We ran r2SCAN ΔSCF on r2SCAN+rVV10 geometries on a C atom (in C2H3O2; bonded to 2 O and C) of reacted acetic acid (split into C2H3O2 (on In) and H (on O)) on hydroxylated bixbyite In2O3(111), with 3.4 bridging OH per nm² (coverage 0.56 per nm²) (remark: other products may be lower; less sure, as electrons probably drifted into a level that the hole pulls down) and found that its C 1s binding energy (referenced to the vacuum level of the adsorbate-free surface, calibrated to one measured line) is 293.05 eV.

We ran DD-PBE0 on HSE06 geometries on an O vacancy complexed with an Al substitutional on Si in hafnon (hafnium silicate) (charge 0, spin 1/2, about Cs symmetry, nucleus: Al with 3 O at 1.72 Å, part of the defect and with the most spin) and found that its ²⁷Al nuclear quadrupole coupling constant (NQCC) is 13.5 MHz and its Voronoi atomic spin population ρ is 0.414 electrons.

We ran ωB97M-V//ωB97X-D3(BJ) on gaseous Cu(acac)(NCMe) (name: (acetonitrile)(acetylacetonato)copper) and found that its N 2p character of the excess-electron orbital in the rearranged anion is 50 %, its C 2p character of the excess-electron orbital in the rearranged anion is 17 %, its Cu 4s character of the excess-electron orbital in the rearranged anion is 15 %, its C 2s character of the excess-electron orbital in the rearranged anion is 6 %, its fraction of the rearranged anion's excess-electron orbital lying outside the occupied free-atom shells is 4 % and its root-mean-square radius of the orbital occupied by the excess electron in the rearranged anion is 1.8 angstrom.

We ran ωB97M-V//ωB97X-D3(BJ) on gaseous Ru(hfac)(CO)2 (name: dicarbonyl(hexafluoroacetylacetonato)ruthenium) (remark: not checked against measurements) and found that its AIE is 8.36 eV.

We ran HSE06-D3(BJ)//r2SCAN+rVV10 on the reaction O-InEt2* + H2O → O-InEt(OH)* + C2H6 (co-reactant's ligand exchange; following O-H* + InEt3 → O-InEt2* + C2H6; the grafted In is bonded to one O and one OH of the surface) on hydroxylated wurtzite ZnO(0001), with 5.6 bridging OH per nm² (1.08 nm² cell) (remark: not checked against measurements; the polar slab has an unscreened field) and found that its energy of adsorption before reaction, with negative values for bound states is -1.41 eV, its E(separated products) − E(separated reactants) is -0.91 eV, its reaction energy for the lowest-energy site found, between separated reactants and separated products is -1.01 eV, its energy of the adsorbed products relative to the separated reactants, before desorption is -1.27 eV and its product desorption energy is 0.36 eV.

We ran HSE06 ΔSCF on r2SCAN+rVV10 geometries on an N atom (bonded to 3 H, and to Ti of the surface) of intact adsorbed NH3 on hydroxylated anatase TiO2(001) at a terminal OH coverage of 4.7 nm⁻² (areal coverage of 0.78 per square nanometer) (remark: the real surface's full reconstruction is left out; at best metastable, as a reacted form is lower) and found that its N 1s binding energy (referenced to the vacuum level of the adsorbate-free surface, calibrated to one measured line) is 405.99 eV.

We ran rev-vdW-DF2 on H2O2 on Cl-precovered Ir(111) (7.8 Cl/nm²) (cell cross-section 1.03 nm^2) (remark: the layer rearranges into a higher form than its reference, and a lower one may exist; the search may have missed a lower arrangement of the layer) and found that its shortest O–Ir bond length between adsorbate and surface is 2.15 angstrom, its r_max(O–H), adsorbate-internal bonds is 1.02 angstrom and its d_O–O of the adsorbed species is 1.46 angstrom.

When the band of the bend of OH bonded to Si (one mode per cell) at the reacting site after the step O-HfCl(OH)2* + H2O → O-Hf(OH)3* + HCl (earlier: HfCl4 binds at O-H and loses Cl as HCl, then H2O replaces the grafted group's Cl with OH, releasing HCl (twice)) on hydroxylated (101) face of α-cristobalite SiO2 with 4.9 OH nm⁻² present as single silanols (supercell cross-section 1.6 nm²) is calculated with rev-vdW-DF2 (remark: such values missed their lab check in r2SCAN+rVV10; the product may have lower forms), the harmonic frequency is 1073 cm⁻¹.

We ran LDA on Ti-doped antipolar orthorhombic Pbca ZrO2 with 12.5% of the cation sites occupied by Ti (in-plane cell vectors of the polar phase's (111) plane scaled by +2% biaxial strain, own orientation of lowest energy, one special quasi-random Zr28Ti4O64 cell) (remark: not checked against measurements; the polar phase is strongly distorted) and found that its ΔE relative to the polar Pca2_1 film is 4.9 meV per formula unit.

When a Zn atom (bonded to 6 O; 3.81 Å from the defect) at an O vacancy (charge 0; the missing O was bonded to 1 In and 3 Zn; nearest metals In at 1.9 Å, Zn at 2.0 Å, Zn at 2.3 Å, Zn at 2.4 Å and In at 2.9 Å) in amorphous In-Zn mixed oxide with a molar In-to-Zn ratio of 1:1 is calculated with r²SCAN (remark: not checked against measurements; a learned potential made the glass; it may ionize in a larger cell; with the core hole its sign may differ), the initial-state contribution to the Zn 1s binding energy shift from the average over Zn atoms in the defect-free film is -0.40 eV and the defect-induced initial-state shift in the Zn 1s binding energy of the same atom is 0.09 eV.

We ran r2SCAN on HSE06 geometries on an Au substitutional on Al in aluminum nitride (charge -1, spin 1/2, about C3v symmetry, nucleus: Al with 4 N at 1.89 to 1.91 Å, 4.96 Å from the atom with the most spin) and found that its ²⁷Al nuclear quadrupole coupling constant (NQCC) is 1.56 MHz and its Voronoi atomic spin population ρ is 0.007 electrons.

We ran r2SCAN ΔSCF on r2SCAN+rVV10 geometries on a surface O atom (bonded to 2 Al, and to Al of the adsorbate; level with the adsorbate-free surface's top heavy atom) beside the adsorbed product of the step O-AlMeCl* + O3 → O-AlCl(CH2-OOOH)* (earlier: AlMe2Cl monomer binds at O-H and loses Me as CH4) on hydroxylated α-Al2O3(0001), with 15.3 bridging OH per nm² (coverage 0.73 per nm²) (remark: its lab check passed, but had no case like this; the product may have lower forms) and found that its O 1s binding energy (referenced to the vacuum level of the adsorbate-free surface, calibrated to one measured line) is 534.00 eV, its O 1s binding energy shift relative to the substrate peak is -0.24 eV, its O 1s XPS shift due to initial-state effects, measured from the substrate's own peak is -0.61 eV and its final-state relaxation term in BE(O 1s) − BE(substrate O 1s) is 0.37 eV.

When one impact of a neutral 25 eV Cl atom on freestanding 1LG (θ = 0°, trajectory passing 1.10 Å from one outermost C and 1.11 Å from a second outermost C, substrate at 0 K) is calculated with r2SCAN molecular dynamics (remark: one trajectory, not a mean), the Cl projectile depth at deepest penetration (from the topmost host atom, positive downward) is -0.49 angstrom, the r_min(projectile–C) over the trajectory is 1.51 angstrom and the peak recoil kinetic energy of any single C atom in the slab is 2.42 eV.

When a C atom (bonded to 3 H and N; one of 2 alike) of intact adsorbed SiH3(NMe2) on bare MgO(100) (coverage 0.71 per nm²) is calculated with HSE06 ΔSCF on r2SCAN+rVV10 geometries (remark: not checked against measurements), the core-level C 1s binding-energy shift (relative to C bonded to 3 H and N in gaseous SiH3(NMe2)) is -1.54 eV.

We ran HSE06 on H in an interstitial position complexed with a Hf substitutional on Ge in alpha-quartz germania (space group P3_121) (charge 0, spin 1/2, about C1 symmetry, nucleus: O with 1 Ge at 1.72 Å and 1 Hf at 1.93 Å, 3.38 Å from the atom with the most spin) (remark: this charge is never the stable one) and found that its p contribution to the site's PAW-sphere spin magnetisation is 0.005 electrons.

We ran all-electron r2SCAN ΔSCF on r2SCAN+rVV10 geometries on a C atom (bonded to 3 H and C) of gaseous propionic acid (EtCOOH) (isolated molecular species) and found that its C 1s CLS relative to C coordinated to 4 H in an isolated CH4 molecule is 0.08 eV.